## manganese indium fluoride (Mn$_{3}$In$_{2}$F$_{8}$) [C2/m]
r²SCAN+U+rVV10 results
principal EFG component V$_{zz}$ at the In site: -6.88 ×10²¹ V/m²
EFG asymmetry (In): 0.05
In quadrupolar coupling magnitude: 128 MHz
maximum indium nuclear quadrupole resonance (NQR) frequency: 21.4 MHz

## sodium silver platinum bromide (NaAgPtBr$_{6}$) [P$\bar{3}$1c]
r²SCAN+rVV10 results
principal EFG component V$_{zz}$ at the Na site: 0.31 ×10²¹ V/m²
EFG asymmetry (Na): 0.00
Na quadrupolar coupling magnitude: 0.778 MHz
maximum sodium nuclear quadrupole resonance (NQR) frequency: 0.389 MHz
principal EFG component V$_{zz}$ at the Ag site: -1.23 ×10²¹ V/m²
EFG asymmetry (Ag): 0.00

## lanthanum bismuth selenide (La$_{3}$BiSe$_{6}$) [Cmc2$_{1}$]
r²SCAN+rVV10 results
principal EFG component V$_{zz}$ at the Bi site: 7.11 ×10²¹ V/m²
EFG asymmetry (Bi): 0.58
Bi quadrupolar coupling magnitude: 72.5 MHz
maximum bismuth nuclear quadrupole resonance (NQR) frequency: 11.7 MHz

## As3 Sn1 Te6 [P2$_{1}$/m]
r²SCAN+rVV10 results
principal EFG component V$_{zz}$ at the Sn site: 3.81 ×10²¹ V/m²
EFG asymmetry (Sn): 0.16

## Cl4 F1 Fr1 [C2/m]
r²SCAN+rVV10 results
principal EFG component V$_{zz}$ at the Fr site: -28.4 ×10²¹ V/m²
EFG asymmetry (Fr): 0.35
principal EFG component V$_{zz}$ at the F site: 16.3 ×10²¹ V/m²
EFG asymmetry (F): 0.03

## lutetium iridium oxide (Lu$_{6}$IrO$_{12}$) [R$\bar{3}$]
r2SCAN results
principal EFG component V$_{zz}$ at the Lu site: -30.5 ×10²¹ V/m²
EFG asymmetry (Lu): 0.30
Lu quadrupolar coupling magnitude: 2571 MHz
maximum lutetium nuclear quadrupole resonance (NQR) frequency: 546 MHz

## cesium sodium niobium oxide (CsNa$_{2}$NbO$_{4}$) [I$\bar{4}$2m]
r2SCAN results
principal EFG component V$_{zz}$ at the O site: -1.16 ×10²¹ V/m²
EFG asymmetry (O): 0.50
O quadrupolar coupling magnitude: 0.720 MHz
maximum oxygen nuclear quadrupole resonance (NQR) frequency: 0.207 MHz

## scandium rhodium silicide (Sc$_{2}$Rh$_{5}$Si) [Pbam]
r2SCAN results
principal EFG component V$_{zz}$ at the Sc site: -0.40 ×10²¹ V/m²
EFG asymmetry (Sc): 0.41
Sc quadrupolar coupling magnitude: 2.12 MHz
maximum scandium nuclear quadrupole resonance (NQR) frequency: 0.446 MHz
principal EFG component V$_{zz}$ at the Si site: 2.30 ×10²¹ V/m²
EFG asymmetry (Si): 0.81

## Ba4SnSb4 [P42/nmc]
r²SCAN+rVV10 results
principal EFG component V$_{zz}$ at the Ba site: -3.90 ×10²¹ V/m²
EFG asymmetry (Ba): 0.37
Ba quadrupolar coupling magnitude: 22.2 MHz
maximum barium nuclear quadrupole resonance (NQR) frequency: 11.4 MHz
principal EFG component V$_{zz}$ at the Sn site: 0.099 ×10²¹ V/m²
EFG asymmetry (Sn): 0.00

## DyCoGa intermetallic [Pnma]
r2SCAN results
principal EFG component V$_{zz}$ at the Co site: 2.54 ×10²¹ V/m²
EFG asymmetry (Co): 0.48
Co quadrupolar coupling magnitude: 25.8 MHz
maximum cobalt nuclear quadrupole resonance (NQR) frequency: 5.39 MHz
principal EFG component V$_{zz}$ at the Ga site: 4.89 ×10²¹ V/m²
EFG asymmetry (Ga): 0.27

## Cr1 Li1 P2 Se6 [C2]
r²SCAN+rVV10 results
principal EFG component V$_{zz}$ at the Li site: -0.016 ×10²¹ V/m²
EFG asymmetry (Li): 0.32
Li quadrupolar coupling magnitude: 0.016 MHz
maximum lithium nuclear quadrupole resonance (NQR) frequency: 0.008 MHz
principal EFG component V$_{zz}$ at the Cr site: -0.35 ×10²¹ V/m²
EFG asymmetry (Cr): 0.45

## RuAg$_3$F$_8$ [C222]
r2SCAN results
principal EFG component V$_{zz}$ at the Ru site: 9.57 ×10²¹ V/m²
EFG asymmetry (Ru): 0.25
Ru quadrupolar coupling magnitude: 106 MHz
maximum ruthenium nuclear quadrupole resonance (NQR) frequency: 31.5 MHz

## Al1 Ba4 O8 Sb1 [Cmmm]
r2SCAN results
principal EFG component V$_{zz}$ at the Al site: -4.35 ×10²¹ V/m²
EFG asymmetry (Al): 0.00
Al quadrupolar coupling magnitude: 15.4 MHz
maximum aluminum nuclear quadrupole resonance (NQR) frequency: 4.63 MHz
principal EFG component V$_{zz}$ at the Sb site: -5.83 ×10²¹ V/m²
EFG asymmetry (Sb): 0.04

## Sr$_{2}$Au$_{3}$Al$_{4}$Sn intermetallic [P$\bar{4}$m2]
r2SCAN results
principal EFG component V$_{zz}$ at the Sr site: 3.13 ×10²¹ V/m²
EFG asymmetry (Sr): 0.53
Sr quadrupolar coupling magnitude: 23.1 MHz
maximum strontium nuclear quadrupole resonance (NQR) frequency: 3.76 MHz
principal EFG component V$_{zz}$ at the Sn site: -18.1 ×10²¹ V/m²
EFG asymmetry (Sn): 0.00

## barium strontium arsenide (Ba$_{2}$SrAs$_{2}$) [P2$_{1}$/c]
r²SCAN+rVV10 results
principal EFG component V$_{zz}$ at the Sr site: 4.80 ×10²¹ V/m²
EFG asymmetry (Sr): 0.53
Sr quadrupolar coupling magnitude: 35.4 MHz
maximum strontium nuclear quadrupole resonance (NQR) frequency: 5.77 MHz

## calcium iron rhodium carbide (CaFeRhC$_{2}$) [I$\bar{4}$m2]
r2SCAN results
principal EFG component V$_{zz}$ at the Ca site: -2.39 ×10²¹ V/m²
EFG asymmetry (Ca): 0.17
Ca quadrupolar coupling magnitude: 2.35 MHz
maximum calcium nuclear quadrupole resonance (NQR) frequency: 0.503 MHz
principal EFG component V$_{zz}$ at the Fe site: 2.54 ×10²¹ V/m²
EFG asymmetry (Fe): 0.43

## Zr$_{4}$FeRh intermetallic [P4/mcc]
r2SCAN results
principal EFG component V$_{zz}$ at the Rh site: -9.94 ×10²¹ V/m²
EFG asymmetry (Rh): 0.00

## scandium niobium tungsten carbide (Sc$_{3}$Nb$_{2}$WC$_{6}$) [C2/m]
r2SCAN results
principal EFG component V$_{zz}$ at the Nb site: -5.09 ×10²¹ V/m²
EFG asymmetry (Nb): 0.01
Nb quadrupolar coupling magnitude: 39.4 MHz
maximum niobium nuclear quadrupole resonance (NQR) frequency: 6.56 MHz
principal EFG component V$_{zz}$ at the W site: -9.97 ×10²¹ V/m²
EFG asymmetry (W): 0.01

## Sc6 Se3 Si2 Te1 [C2/m]
r2SCAN results
principal EFG component V$_{zz}$ at the Si site: -0.55 ×10²¹ V/m²
EFG asymmetry (Si): 0.23
principal EFG component V$_{zz}$ at the Te site: 3.11 ×10²¹ V/m²
EFG asymmetry (Te): 0.40

## RuPdZnGa intermetallic [Pmmm]
r2SCAN results
principal EFG component V$_{zz}$ at the Ru site: 2.75 ×10²¹ V/m²
EFG asymmetry (Ru): 0.98
Ru quadrupolar coupling magnitude: 30.6 MHz
maximum ruthenium nuclear quadrupole resonance (NQR) frequency: 8.13 MHz
principal EFG component V$_{zz}$ at the Pd site: 5.05 ×10²¹ V/m²
EFG asymmetry (Pd): 0.81

## Cs3SrPb2F9 [P-3m1]
r2SCAN results
principal EFG component V$_{zz}$ at the Sr site: 0.006 ×10²¹ V/m²
EFG asymmetry (Sr): 0.00
Sr quadrupolar coupling magnitude: 0.046 MHz
maximum strontium nuclear quadrupole resonance (NQR) frequency: 0.008 MHz
principal EFG component V$_{zz}$ at the Pb site: 0.029 ×10²¹ V/m²
EFG asymmetry (Pb): 0.00

## strontium yttrium indium oxide (SrY$_{2}$InO) [P4/mmm]
r2SCAN results
principal EFG component V$_{zz}$ at the In site: 3.19 ×10²¹ V/m²
EFG asymmetry (In): 0.00
In quadrupolar coupling magnitude: 59.6 MHz
maximum indium nuclear quadrupole resonance (NQR) frequency: 9.93 MHz
principal EFG component V$_{zz}$ at the O site: -1.66 ×10²¹ V/m²
EFG asymmetry (O): 0.00

## KAg2AlF6 [R-3]
r2SCAN results
principal EFG component V$_{zz}$ at the Al site: 0.016 ×10²¹ V/m²
EFG asymmetry (Al): 0.00
Al quadrupolar coupling magnitude: 0.056 MHz
maximum aluminum nuclear quadrupole resonance (NQR) frequency: 0.017 MHz
principal EFG component V$_{zz}$ at the F site: 6.04 ×10²¹ V/m²
EFG asymmetry (F): 0.29

## UNH [R-3m]
r2SCAN results
principal EFG component V$_{zz}$ at the N site: 0.81 ×10²¹ V/m²
EFG asymmetry (N): 0.00
N quadrupolar coupling magnitude: 0.399 MHz
maximum nitrogen nuclear quadrupole resonance (NQR) frequency: 0.299 MHz
principal EFG component V$_{zz}$ at the H site: 0.11 ×10²¹ V/m²
EFG asymmetry (H): 0.00